DFT results

r2SCAN run on InCu2O4 [I4_1/a, no. 88], (101) slab, top layer O, then InO, from the bulk band edges finished: ionization energy = 5.72 eV